Relaxed structures from a DFT study of interstitial O near the interface of amorphous Al2O3 on amorphous SiO2

They can include metastable forms and reference structures, such as a clean host or a free molecule. Learned potentials proposed many of the starting structures, and made any amorphous part.

A periodic cell (Al104O297Si70, charge +1, net moment 1 μB), relaxed in HSE06:
471
Lattice="11 11 0 -11 11 0 0 0 24.3453" pbc="T T T"
Al 2.133 8.874 0.029
Al 2.326 2.762 0.063
O -7.955 12.033 0.056
Al 5.381 12.012 0.096
Al 2.507 13.898 0.102
O 0.709 2.12 0.17
Si -3.954 7.503 0.245
Al -5.42 12.115 0.228
O 2.956 17.331 0.237
Si 7 7.362 0.284
O 3.954 8.866 0.306
O -6.959 8.97 0.296
O 0.999 13.032 0.278
Si -2.183 5.294 0.408
O 2.964 6.006 0.361
O -8.749 11.105 0.494
O 4.122 13.216 0.465
Si -2.268 16.152 0.458
Al 5.975 15.871 0.6
O 2.21 10.563 0.668
O -6.013 13.71 0.715
Al -5.229 15.493 0.657
Al 0.235 0.521 0.838
Al -0.66 2.964 0.809
Al -0.482 13.887 0.814
Al 0.522 11.377 0.867
O -3.388 4.422 1.143
O 6.006 6.47 1.196
O -5 6.609 1.185
Al -1.165 7.828 1.207
O 8.021 8.293 1.242
O -2.956 8.375 1.227
O -3.487 15.317 1.193
Al -1.235 18.743 1.205
O -1.414 1.413 1.25
O -1.25 12.384 1.259
O 1.749 8.098 1.595
Al 3.712 10.165 1.589
O 1.934 19.079 1.627
O 2.606 3.286 1.734
O -1.526 6.123 1.658
O 5.098 11.24 1.718
O 2.625 14.697 1.734
O -1.559 17.032 1.666
O -5.789 11.223 1.77
Al 2.368 6.446 1.91
Al -6.598 9.676 1.944
Al 2.365 17.369 1.982
O 5.405 15.167 2.09
Al 4.165 13.966 2.157
Al -6.762 14.078 2.317
O -0.176 3.556 2.381
O -0.104 14.593 2.38
O -5.697 15.453 2.411
O -10.416 10.895 2.5
Al -2.452 12.307 2.539
O -0.472 19.511 2.543
O -0.56 8.575 2.617
O 0.534 10.886 2.604
Al 8.489 12.22 2.604
O -5.319 8.596 2.721
O 1.165 5.499 2.78
Al 7.345 9.049 2.827
Al -3.569 9.165 2.799
O 7.454 10.818 2.768
O -3.465 10.887 2.8
Al 1.242 20.223 2.815
Al 5.401 6.664 2.908
Al -5.597 6.792 2.915
Al 1.207 9.239 2.894
O 1.16 16.573 2.914
Al -3.887 4.142 2.994
Al -0.698 5.189 2.963
O 5.774 8.38 2.982
O -3.897 13.337 3.045
O 7.087 13.283 3.027
Al -0.72 16.183 2.988
Al 1.495 3.666 3.102
O -7.879 9.893 3.122
Al -3.889 15.219 3.08
O 3.603 6.546 3.236
O 3.019 9.907 3.171
Al 5.9 11.875 3.243
Al 1.507 14.711 3.162
O 3.666 17.517 3.208
Al -5.06 11.957 3.297
O 4.412 13.029 3.617
O -2.28 4.443 3.668
O -6.556 13.023 3.705
O -2.23 15.401 3.723
O -4.654 5.688 3.915
O 1.651 13.035 3.862
Al 0.301 0.882 3.966
O 1.592 2.036 3.956
Al 0.291 11.943 3.988
O -1.435 12.412 3.986
O 9.574 12.359 3.988
O -2.732 8.337 4.054
O 8.388 8.424 4.082
O -4.515 16.719 4.053
O 2.78 4.1 4.314
O -0.814 6.274 4.321
Al -0.842 8.001 4.334
O -0.843 17.305 4.325
Al -0.813 19.037 4.305
O 2.744 15.115 4.402
O 0.951 8.546 4.51
O 0.994 19.581 4.457
O -5.464 10.822 4.646
Al 3.839 10.296 4.673
Al -7.183 10.36 4.692
O 5.521 10.857 4.665
Al 3.05 5.773 4.785
Al 3.009 16.782 4.819
Al -7.882 13.39 4.991
Al 3.133 13.366 4.975
Al -1.871 5.193 5.341
Al -1.621 2.378 5.44
O -0.193 3.367 5.413
Al -1.624 13.395 5.445
O -0.108 14.244 5.447
Al -1.881 16.238 5.361
O -10.755 10.897 5.466
O 0.222 10.924 5.482
O 3.551 8.821 5.612
O -7.466 8.853 5.594
O -8.039 11.581 5.609
O 2.961 11.553 5.577
O 4.421 5.712 5.826
Al -4.793 5.962 5.77
Al -3.133 8.226 5.8
Al 7.899 8.264 5.805
O 4.398 16.727 5.823
Al -4.759 16.994 5.828
O -2.666 3.662 6.037
O -3.018 6.399 6.001
Al 1.869 8.329 5.959
Al 1.84 19.365 5.953
O 1.997 6.59 6.127
O -4.927 7.761 6.111
O -1.213 8.373 6.14
O -3.047 10.056 6.069
O 7.959 10.072 6.11
O -2.628 14.695 6.082
O -2.933 17.462 6.127
O 1.983 17.626 6.129
O -1.139 19.423 6.15
O 6.121 7.765 6.204
Al -4.506 11.052 6.208
Al 6.485 11.054 6.217
Al -1.333 10.448 6.439
Al 9.69 10.415 6.452
O -4.446 12.708 6.52
Al -9.425 11.174 6.61
Al 1.585 11.155 6.597
O 6.555 12.697 6.565
O -0.729 5.499 6.73
O 9.496 12.233 6.745
O -7.512 14.02 6.663
O 3.509 13.984 6.663
O -0.677 16.469 6.71
O -1.559 12.242 6.763
Al -6.294 8.562 6.869
Al 4.724 8.559 6.887
Al -0.05 3.944 7.035
Al -0.017 14.911 7.034
O 6.081 15.616 7.014
O -4.893 15.629 7.057
O -5.411 10.022 7.246
Al -3.899 14.186 7.156
Al 7.086 14.188 7.153
Al 4.34 4.57 7.276
O -9.319 9.531 7.346
O 1.687 9.512 7.343
O 5.575 10.038 7.26
Al 4.322 15.56 7.276
Al -1.212 6.9 7.644
Al -1.241 17.872 7.607
O 1.251 1.486 7.705
O 1.516 4.251 7.685
O 1.26 12.462 7.705
O 1.549 15.242 7.678
Al 1.829 5.955 7.859
Al 1.815 16.956 7.862
Al 2.502 2.84 8.247
O -0.891 10.478 8.172
O 10.115 10.49 8.192
Al 2.512 13.816 8.246
Al -0.507 1.323 8.342
O 3.533 5.872 8.339
Al -0.502 12.313 8.336
O 3.527 16.878 8.333
O -0.906 3.119 8.371
O -0.877 14.109 8.382
O 0.442 6.974 8.463
O -2.27 8.127 8.497
O -7.014 8.761 8.5
O 3.995 8.753 8.517
O 0.423 17.961 8.458
O -2.246 19.121 8.509
O -2.303 5.71 8.76
O -2.291 16.693 8.765
Al -8.58 9.388 9.013
Al 2.429 9.387 9.011
Al -5.302 9.613 8.992
Al 5.709 9.611 9
O -3.649 14.289 8.954
O 7.336 14.314 8.95
O -6.747 14.605 8.954
O 4.246 14.61 8.958
Al -2.08 9.717 9.217
Al 8.934 9.71 9.232
O -3.691 10.396 9.302
O 7.32 10.386 9.323
Al -2.046 4.056 9.351
Al -3.274 7.013 9.421
Al -2.028 15.041 9.352
Al -3.259 18.008 9.421
O -4.796 7.927 9.625
O 6.217 7.923 9.631
O -5.951 11.118 9.706
O 5.057 11.116 9.718
Al -5.18 14.65 9.833
Al 5.81 14.649 9.844
O 1.922 2.743 9.932
O 1.919 13.73 9.932
O -8.583 10.867 9.951
O 2.424 10.863 9.954
Al 3.71 5.347 10.133
Al 3.7 16.345 10.129
O -0.172 1.043 10.173
O 1.746 5.465 10.158
Al 0.668 6.888 10.247
O -0.172 12.022 10.167
O 1.739 16.461 10.158
Al 0.653 17.883 10.237
O 1.89 8.214 10.299
O 1.881 19.209 10.294
O -5.396 16.291 10.388
O 5.598 16.294 10.391
Al -4.34 11.644 10.51
Al 6.666 11.636 10.522
O -1.493 9.866 10.823
O 9.523 9.877 10.838
Al 1.576 12.239 10.805
Al -9.422 12.25 10.802
O -1.247 4.162 10.891
O -2.712 12.22 10.899
O 8.29 12.225 10.911
O -1.223 15.153 10.893
O -3.239 6.751 11.146
O 3.998 6.875 11.117
Al -6.983 10.831 11.094
Al 4.021 10.828 11.101
O -5.087 13.404 11.099
O 5.917 13.4 11.106
O -3.23 17.745 11.15
O 3.99 17.875 11.115
Al -5.158 6.971 11.232
Al 5.853 6.969 11.229
O -0.703 7.257 11.176
Si -1.357 11.411 11.193
Si 9.649 11.423 11.203
O -0.698 18.258 11.195
Al 1.518 3.966 11.27
Al 1.509 14.957 11.268
Si 2.925 7.985 11.615
Si 2.915 18.984 11.613
O 3.322 4.162 11.669
O 3.317 15.152 11.666
O -7.329 9.327 11.854
O 3.679 9.325 11.867
O -5.196 10.91 11.93
O 5.805 10.907 11.943
O -7.909 11.999 12.033
O 3.081 11.986 12.044
O 0.942 2.375 12.18
Si -1.959 7.076 12.152
O 0.931 13.36 12.181
O -3.407 14.969 12.228
Si -1.958 18.069 12.164
O -3.416 3.969 12.255
Si -1.838 4.289 12.393
Si -1.828 15.281 12.39
O 0.908 4.964 12.593
Si 6.432 13.941 12.607
Si -4.566 13.954 12.594
O 0.913 15.954 12.599
O -0.827 11.617 12.702
O 10.185 11.637 12.711
O 1.99 7.378 12.76
O -4.998 7.75 12.804
O 6 7.737 12.806
O 1.991 18.375 12.766
O -1.75 5.752 13.045
O -1.744 16.74 13.051
O -2.435 8.243 13.156
O -2.442 19.227 13.177
Si -0.207 2.019 13.308
Si 3.708 4.029 13.265
Si -0.221 12.998 13.306
O 5.301 14.842 13.326
O -5.69 14.864 13.318
Si 3.701 15.013 13.263
O -1.261 3.204 13.407
O -1.269 14.189 13.405
Si -4.917 11.237 13.492
Si 6.077 11.226 13.506
O -4.151 12.68 13.5
O 6.848 12.667 13.514
Si 1.65 5.985 13.56
Si 1.662 16.976 13.561
Si -7.763 12.11 13.667
Si 3.224 12.097 13.679
Si -3.931 8.402 13.812
Si 7.057 8.385 13.825
O 3.082 5.313 14.027
O -7.888 13.691 13.98
O 3.096 13.681 13.982
O 3.094 16.306 14.022
O -4.126 10.007 14.12
O 6.861 9.991 14.136
O -6.359 11.5 14.166
O 4.633 11.494 14.176
O -8.885 11.195 14.363
O 2.102 11.183 14.381
O 0.188 1.764 14.843
O 0.709 6.404 14.778
O 0.152 12.725 14.844
O 0.738 17.382 14.796
O -3.974 7.728 15.281
O 6.997 7.701 15.29
Si -9.918 11.619 15.536
Si 1.07 11.61 15.556
O 0.246 10.377 16.145
O 0.227 21.381 16.065
Si 0.024 6.496 16.217
Si 0.079 17.483 16.244
O -1.167 5.418 16.439
O -0.598 7.972 16.459
O -1.115 16.418 16.487
O -0.523 18.963 16.482
O -9.072 12.235 16.744
O 1.921 12.286 16.725
Si -4.111 7.81 16.88
Si 6.876 7.785 16.893
Si -0.251 20.362 17.222
O 1.17 6.199 17.302
O -5.554 7.21 17.302
O 5.449 7.172 17.346
Si -0.286 9.335 17.261
O 7.091 9.364 17.345
O 1.233 17.193 17.323
O -3.902 9.381 17.358
O 8.167 12.135 17.549
O -3.154 6.7 17.563
O -2.818 12.156 17.605
O -3.123 17.708 17.566
O 1.665 3.634 17.665
O 1.776 14.653 17.749
Si -2.124 5.482 17.751
Si -2.088 16.501 17.786
O -2.759 3.969 17.93
O 3.197 8.136 17.92
O -7.809 8.162 17.872
O 9.475 9.937 17.998
O -2.716 14.989 17.96
Si 1.901 2.108 18.08
O -1.541 9.946 18.053
Si 7.998 10.543 18.053
Si -3.021 10.566 18.098
Si 1.972 13.104 18.089
Si 1.867 5.122 18.256
O 3.437 5.529 18.289
Si -6.75 7.026 18.328
Si 4.227 6.957 18.345
Si 1.923 16.15 18.318
O 0.76 9.012 18.43
O 3.487 16.588 18.386
O 0.818 20.163 18.401
Si 8.047 13.467 18.535
Si -2.903 13.497 18.584
O 3.411 12.875 18.795
Si -8.696 8.988 18.92
O -7.683 12.976 18.855
O -1.231 6.002 19.01
Si 2.247 8.887 18.974
O 0.789 1.467 19.103
O -8.015 10.414 19.12
O 0.876 12.484 19.136
O -1.21 17.023 19.056
O 2.808 10.361 19.194
O 6.564 13.249 19.184
O -4.38 13.323 19.254
O -3.697 10.784 19.572
O 7.398 10.754 19.556
O 1.111 5.107 19.699
O 1.15 16.166 19.749
O -1.915 2.327 19.8
O -1.828 13.359 19.819
O 4.665 7.127 19.91
O -6.274 7.301 19.879
Si -7.577 11.741 19.895
Si 3.454 11.654 19.86
Si 6.422 11.925 20.123
O 4.952 11.32 20.217
Si -4.569 12.014 20.201
Si -0.322 5.599 20.286
Si -0.293 16.646 20.335
O 2.338 19.16 20.324
O 2.299 8.034 20.35
O -6.086 11.552 20.373
Si 0.817 1.26 20.724
Si 0.948 12.303 20.759
O -1.322 4.577 21.047
Si 3.613 7.449 21.112
Si -7.331 7.62 21.062
O -8.627 11.995 21.121
O 2.517 12.075 21.137
O -1.245 15.594 21.113
Si -1.333 2.998 21.164
Si -1.225 14.008 21.187
O 10.872 11.098 21.314
O 0.222 2.598 21.384
O 0.05 11.131 21.387
O 0.346 13.651 21.383
O 0.036 6.611 21.464
O 0.069 17.698 21.479
O 6.707 12.379 21.624
O -4.172 12.43 21.687
O 3.292 6.175 22.025
O 4.252 8.634 22.015
O -6.741 8.79 22.026
O -0.936 8.864 21.969
O 3.411 17.325 21.997
O -1.028 19.861 22.1
O -2.171 2.552 22.474
Si -0.821 10.362 22.515
Si 10.068 10.397 22.537
O -1.988 13.465 22.497
Si 0.037 7.737 22.585
Si 0.054 18.792 22.644
O -2.325 10.896 22.667
O 8.582 10.984 22.771
Si -3.067 12.31 22.834
Si 7.774 12.375 22.807
O 1.516 8.277 22.928
O 1.561 19.348 22.926
O 2.704 3.874 23.206
O 2.526 15.097 23.233
Si 4.942 9.169 23.339
Si -5.989 9.361 23.301
O 5.088 10.745 23.338
Si 3.485 16.36 23.274
Si 3.509 5.267 23.352
O -5.731 10.893 23.372
O -5.91 15.987 23.52
O -4.667 8.448 23.554
O 6.315 8.36 23.6
O 5.007 15.929 23.571
O -3.113 6.317 23.868
O -3.019 17.276 23.895
O -0.601 7.342 24.024
O -0.161 10.337 23.999
O -0.197 21.416 23.972
O -0.419 18.331 24.113
O -1.141 4.288 24.168
O 6.961 12.658 24.177
O -1.166 15.176 24.25
O -3.745 12.482 24.275
Al 2.486 19.089 24.307

A periodic cell (Al104O297Si70), relaxed in HSE06:
471
Lattice="11 11 0 -11 11 0 0 0 24.3453" pbc="T T T"
Al 2.36 2.729 0.01
Al 2.159 8.866 0.025
O 0.698 2.178 0.128
Al 5.386 12.038 0.085
Al 2.489 13.918 0.1
O -7.168 9.194 0.204
Al -5.424 12.225 0.164
O 2.975 6.047 0.343
Si 7.006 7.386 0.273
Si -4.037 7.541 0.343
O 3.978 8.9 0.293
O 0.981 13.043 0.264
O 2.948 17.388 0.265
Si -2.242 5.323 0.439
O 4.099 13.212 0.441
Si -2.273 16.163 0.46
Al -5.23 15.57 0.643
O 2.199 10.565 0.654
O -5.956 13.827 0.681
Al 5.929 15.91 0.667
Al -0.672 2.991 0.787
Al -0.499 13.888 0.818
Al 0.332 0.57 0.856
O -8.708 11.363 0.884
Al 0.512 11.384 0.851
O -1.405 1.439 1.25
O -3.428 4.449 1.185
O 6.004 6.503 1.182
Al -1.218 7.848 1.217
O 8.02 8.305 1.244
O -3.496 15.353 1.201
Al -1.243 18.744 1.212
O -5.065 6.625 1.269
O -2.99 8.404 1.274
O -1.267 12.389 1.268
Al -7.345 10.428 1.55
O 1.8 8.116 1.598
Al 3.706 10.191 1.58
O 1.873 19.124 1.631
O 2.624 3.298 1.696
O -1.55 6.142 1.675
O 5.1 11.263 1.708
O -5.893 11.378 1.716
O 2.612 14.661 1.746
O -1.557 17.036 1.667
Al 2.377 6.455 1.901
Al 2.363 17.44 2.022
O 5.383 15.126 2.117
Al 4.15 13.931 2.154
Al -6.744 14.117 2.28
O -0.178 3.574 2.367
O -0.114 14.59 2.385
O -5.71 15.522 2.411
O -10.523 10.884 2.535
Al -2.479 12.307 2.54
O -0.514 8.556 2.598
O 0.529 10.894 2.592
Al 8.499 12.225 2.598
O -0.512 19.492 2.572
O 1.169 5.51 2.753
Al 7.342 9.05 2.837
O 7.456 10.819 2.765
O -3.526 10.907 2.775
Al 1.167 20.237 2.847
Al 5.4 6.649 2.908
Al -3.614 9.167 2.887
Al 1.213 9.247 2.879
O 1.15 16.577 2.888
Al -3.904 4.141 3.029
Al -0.693 5.202 2.955
Al -5.599 6.843 3.028
O 5.776 8.369 2.996
O 7.089 13.279 3.046
O -3.914 13.357 3.035
Al -0.721 16.184 2.988
Al 1.506 3.667 3.055
O -5.196 8.507 3.055
O -8.004 9.982 3.108
Al -3.892 15.228 3.078
O 3.6 6.555 3.239
O 3.024 9.938 3.166
Al 5.908 11.877 3.244
Al 1.502 14.717 3.161
Al -5.084 11.962 3.261
O 3.642 17.52 3.259
O 4.393 13.007 3.625
O -2.274 4.449 3.679
O -6.561 13.071 3.684
O -2.233 15.401 3.726
O 1.586 2.037 3.924
O 1.633 13.037 3.876
Al 0.279 0.902 3.978
O -4.68 5.624 3.966
Al 0.274 11.943 3.981
O -1.458 12.403 3.992
O 9.55 12.366 4.008
O -2.613 8.419 4.096
O 8.371 8.42 4.104
O -4.506 16.724 4.066
O 2.75 4.107 4.312
O -0.789 6.276 4.327
Al -0.815 8.01 4.336
O -0.845 17.294 4.336
Al -0.835 19.023 4.328
O 2.722 15.116 4.422
O 0.963 8.574 4.51
O 0.963 19.572 4.48
Al -7.164 10.332 4.627
Al 3.84 10.314 4.671
O -5.473 10.881 4.651
O 5.528 10.858 4.67
Al 3.043 5.772 4.774
Al 3.02 16.777 4.839
Al -7.887 13.387 4.964
Al 3.12 13.37 4.981
Al -1.861 5.198 5.337
O -0.186 3.327 5.441
Al -1.637 13.391 5.449
Al -1.889 16.233 5.365
Al -1.634 2.374 5.46
O -10.766 10.909 5.48
O 0.212 10.929 5.485
O -0.124 14.244 5.455
O -7.457 8.845 5.565
O 3.553 8.838 5.612
O -8.029 11.566 5.573
O 2.958 11.559 5.588
O 4.414 5.702 5.82
Al -4.781 5.953 5.798
Al -3.117 8.231 5.806
Al 7.886 8.263 5.823
Al -4.765 16.993 5.835
O 4.399 16.728 5.857
Al 1.854 19.366 5.946
O -3.001 6.404 5.996
Al 1.873 8.342 5.957
O -2.665 3.671 6.054
O 1.998 6.603 6.118
O -3.05 10.058 6.101
O 7.957 10.072 6.126
O -2.636 14.695 6.089
O -2.938 17.46 6.141
O 1.985 17.629 6.138
O -4.903 7.746 6.173
O 6.113 7.762 6.226
O -1.18 8.358 6.187
Al -4.516 11.065 6.202
Al 6.486 11.06 6.221
O -1.156 19.41 6.172
Al -1.335 10.449 6.452
Al 9.689 10.418 6.464
Al -9.405 11.177 6.588
Al 1.576 11.163 6.597
O -4.441 12.71 6.564
O 6.553 12.701 6.576
O -0.719 5.495 6.733
O -7.519 14.015 6.654
O 3.504 13.987 6.676
O -0.684 16.47 6.718
O -1.559 12.245 6.773
O 9.476 12.23 6.771
Al -6.29 8.57 6.852
Al 4.718 8.572 6.891
Al -0.049 3.938 7.044
Al -0.028 14.911 7.039
O -4.9 15.634 7.071
O 6.084 15.618 7.053
O -5.421 10.034 7.242
Al -3.902 14.195 7.171
Al 7.09 14.19 7.167
Al 4.331 4.564 7.268
O -9.307 9.534 7.336
O 1.686 9.52 7.345
O 5.576 10.045 7.267
Al 4.322 15.56 7.294
Al -1.2 6.922 7.62
Al -1.247 17.881 7.602
O 1.26 1.474 7.705
O 1.517 4.252 7.691
O 1.254 12.464 7.714
O 1.536 15.244 7.688
Al 1.825 5.96 7.834
Al 1.807 16.959 7.856
Al 2.5 2.835 8.24
O -0.89 10.484 8.187
O 10.121 10.482 8.203
Al -0.501 1.317 8.344
O 3.525 5.874 8.335
Al -0.508 12.316 8.342
Al 2.503 13.82 8.251
O -0.897 3.115 8.386
O -0.883 14.111 8.393
O 3.511 16.869 8.354
O 0.451 6.975 8.46
O -2.257 8.125 8.517
O -7.012 8.755 8.49
O 3.992 8.761 8.522
O 0.419 17.963 8.462
O -2.252 19.123 8.521
O -2.304 5.706 8.756
O -2.293 16.696 8.774
Al -8.575 9.389 9.001
Al 2.423 9.391 9.011
Al -5.301 9.608 8.981
Al 5.709 9.616 9.004
O -3.65 14.299 8.969
O 7.341 14.305 8.966
O -6.753 14.607 8.953
O 4.245 14.607 8.973
Al -2.079 9.716 9.226
Al 8.933 9.71 9.24
O -3.692 10.391 9.309
O 7.319 10.389 9.334
Al -2.042 4.058 9.351
Al -3.269 7.008 9.419
Al -2.029 15.047 9.361
Al -3.264 18.007 9.424
O -4.793 7.925 9.631
O 6.213 7.926 9.637
O -5.952 11.111 9.706
O 5.056 11.12 9.724
Al 5.813 14.649 9.849
Al -5.187 14.653 9.834
O 1.922 2.741 9.931
O 1.913 13.737 9.939
O -8.581 10.863 9.952
O 2.421 10.866 9.959
Al 3.701 5.35 10.127
Al 3.694 16.341 10.14
O -0.172 1.039 10.18
O 1.746 5.464 10.176
Al 0.669 6.886 10.24
O -0.176 12.027 10.178
O 1.728 16.464 10.184
Al 0.65 17.889 10.238
O 1.885 8.218 10.302
O 1.883 19.213 10.289
O -5.403 16.294 10.39
O 5.596 16.29 10.403
Al -4.343 11.639 10.507
Al 6.665 11.639 10.529
O -1.495 9.87 10.835
O 9.52 9.875 10.848
Al -9.421 12.248 10.799
Al 1.572 12.244 10.807
O -1.252 4.164 10.897
O -2.718 12.22 10.905
O 8.288 12.223 10.929
O -1.221 15.157 10.903
O -3.234 6.748 11.147
O 3.993 6.879 11.114
Al -6.985 10.826 11.092
Al 4.015 10.83 11.102
O -5.093 13.405 11.101
O 5.916 13.403 11.116
O 3.992 17.876 11.117
Al -5.155 6.971 11.23
Al 5.846 6.971 11.228
O -0.695 7.255 11.183
Si -1.361 11.415 11.201
Si 9.65 11.421 11.211
O -3.234 17.746 11.154
O -0.698 18.26 11.203
Al 1.521 3.964 11.274
Al 1.499 14.962 11.279
Si 2.92 7.988 11.615
Si 2.914 18.985 11.607
O 3.325 4.159 11.672
O 3.311 15.153 11.676
O -7.332 9.327 11.862
O 3.672 9.33 11.872
O -5.198 10.909 11.931
O 5.8 10.909 11.949
O -7.908 11.999 12.032
O 3.084 11.995 12.043
O 0.943 2.373 12.18
Si -1.956 7.075 12.152
O 0.926 13.36 12.188
O -3.41 14.969 12.23
Si -1.962 18.073 12.166
O -3.42 3.974 12.27
Si -1.84 4.29 12.398
Si -1.833 15.286 12.396
O 0.912 4.953 12.607
Si 6.429 13.945 12.615
Si -4.569 13.953 12.594
O 0.91 15.943 12.626
O -0.837 11.624 12.713
O 10.188 11.635 12.718
O 1.992 7.376 12.764
O -4.996 7.747 12.805
O 5.993 7.744 12.803
O 1.988 18.372 12.757
O -1.747 5.753 13.05
O -1.751 16.745 13.057
O -2.433 8.241 13.159
O -2.447 19.232 13.176
Si -0.206 2.022 13.307
Si 3.709 4.028 13.267
Si -0.226 13.004 13.312
O 5.297 14.844 13.336
O -5.689 14.862 13.324
Si 3.697 15.017 13.27
O -1.264 3.203 13.409
O -1.277 14.193 13.414
Si -4.918 11.235 13.491
Si 6.07 11.229 13.511
O -4.153 12.679 13.502
O 6.841 12.671 13.524
Si 1.654 5.983 13.564
Si 1.663 16.981 13.565
Si -7.763 12.108 13.665
Si 3.22 12.102 13.677
Si -3.93 8.4 13.812
Si 7.051 8.39 13.821
O 3.087 5.313 14.031
O -7.886 13.689 13.981
O 3.092 13.684 13.988
O 3.096 16.314 14.03
O -4.126 10.006 14.121
O 6.855 9.995 14.139
O -6.36 11.497 14.167
O 4.625 11.496 14.181
O -8.889 11.195 14.358
O 2.092 11.186 14.366
O 0.192 1.774 14.843
O 0.716 6.41 14.782
O 0.153 12.74 14.849
O 0.748 17.413 14.798
O -3.974 7.729 15.283
O 6.988 7.703 15.284
Si -9.915 11.627 15.533
Si 1.076 11.625 15.551
O 0.223 21.396 16.068
Si 0.035 6.506 16.221
O 0.246 10.403 16.154
Si 0.083 17.498 16.242
O -1.163 5.436 16.443
O -0.573 7.988 16.464
O -1.117 16.435 16.46
O -0.517 18.977 16.495
O -9.062 12.247 16.732
O 1.956 12.309 16.696
Si -4.114 7.811 16.883
Si 6.874 7.791 16.886
Si -0.245 20.379 17.23
O 1.178 6.2 17.305
O -5.554 7.203 17.304
O 5.448 7.18 17.342
Si -0.279 9.355 17.266
O 7.098 9.37 17.335
O 1.227 17.194 17.324
O -3.91 9.384 17.358
O 8.171 12.144 17.549
O -3.15 6.711 17.569
O -2.815 12.153 17.577
O -3.126 17.71 17.552
O 1.652 3.638 17.676
Si -2.114 5.497 17.758
O 1.747 14.657 17.766
Si -2.093 16.5 17.756
O -2.747 3.981 17.932
O -7.814 8.148 17.862
O 3.174 8.105 17.893
O -2.719 14.987 17.91
O 9.477 9.945 18.006
Si 1.9 2.109 18.076
O -1.547 9.945 18.052
Si -3.024 10.571 18.091
Si 7.999 10.552 18.051
Si 1.974 13.105 18.076
Si 1.871 5.124 18.264
O 3.446 5.516 18.288
Si -6.753 7.018 18.331
Si 4.223 6.952 18.337
Si 1.915 16.156 18.326
O 0.772 9.06 18.436
O 3.484 16.578 18.381
O 0.834 20.193 18.402
Si -2.902 13.501 18.548
Si 8.059 13.478 18.538
O 3.405 12.9 18.803
O -7.681 12.982 18.844
Si 2.267 8.904 18.949
Si -8.678 8.997 18.913
O -1.219 6.021 19.013
O -1.22 17.004 19.033
O 0.79 1.452 19.086
O -7.965 10.411 19.087
O 2.897 10.36 19.107
O 0.875 12.433 19.085
O -4.383 13.336 19.206
O 6.578 13.263 19.191
O 7.386 10.756 19.547
O -3.695 10.807 19.562
O 1.121 5.132 19.707
O -1.9 2.335 19.797
Si 3.464 11.655 19.84
O -1.826 13.371 19.781
O 1.148 16.197 19.758
O 4.659 7.148 19.898
O -6.276 7.295 19.878
Si -7.565 11.742 19.88
Si 6.438 11.941 20.134
O 4.957 11.37 20.248
Si -4.563 12.047 20.183
Si -0.315 5.618 20.296
O 2.309 8.086 20.345
Si -0.312 16.651 20.324
O 2.35 19.177 20.318
O -6.076 11.585 20.373
Si 0.823 1.262 20.713
Si 0.929 12.275 20.712
O -1.316 4.587 21.039
Si 3.614 7.479 21.106
Si -7.316 7.655 21.071
O -8.626 11.975 21.093
O 2.487 12.007 21.104
O -1.244 15.585 21.104
Si -1.31 3.008 21.159
Si -1.203 13.998 21.153
O 0.251 2.622 21.35
O -0.019 11.148 21.338
O 10.855 11.127 21.313
O 0.378 13.66 21.302
O 0.036 6.624 21.479
O -0.007 17.732 21.453
O 6.762 12.376 21.628
O -4.145 12.512 21.647
O 3.275 6.206 22.008
O 4.267 8.659 22.006
O -6.709 8.853 21.978
O -0.947 8.873 21.954
O 3.43 17.374 22.029
O -1.046 19.906 22.134
O -2.134 2.559 22.473
Si -0.861 10.376 22.49
O -1.918 13.424 22.472
Si 0.022 7.758 22.599
Si 10.104 10.437 22.579
O -2.378 10.883 22.638
Si 0.019 18.806 22.635
Si -3.061 12.328 22.809
Si 7.805 12.396 22.833
O 1.505 8.297 22.93
O 8.619 11.011 22.854
O 1.536 19.328 22.882
O 2.729 3.902 23.192
Si 3.515 5.298 23.336
Si 4.963 9.198 23.326
Si -6.05 9.441 23.305
O 5.115 10.773 23.32
O -5.666 10.951 23.341
O 2.503 15.152 23.26
Si 3.476 16.407 23.31
O -5.894 16.067 23.491
O 6.335 8.386 23.582
O 4.985 15.95 23.617
O -4.808 8.459 23.672
O -3.182 6.369 23.935
O -3.013 17.293 23.893
O -0.623 7.384 24.036
O -0.188 10.391 23.96
O -0.095 21.464 23.973
O -0.427 18.347 24.115
O -1.209 4.321 24.176
O -7.946 12.072 24.208
O -3.733 12.552 24.241
O 6.962 12.699 24.178
O -1.186 15.174 24.247
Al 2.41 19.114 24.302
